[r2SCAN meta-GGA] Hf3ZrAs2P2 (P3m1): orbital-resolved DOS at EF for Hf 5d (eV⁻¹ per Hf atom) = 0.40, orbital-resolved DOS at EF for Zr 4d (eV⁻¹ per Zr atom) = 0.47, orbital-resolved DOS at EF for As 4s (eV⁻¹ per As atom) = 0.005, orbital-resolved DOS at EF for As 4p (eV⁻¹ per As atom) = 0.040, orbital-resolved DOS at EF for P 3p (eV⁻¹ per P atom) = 0.029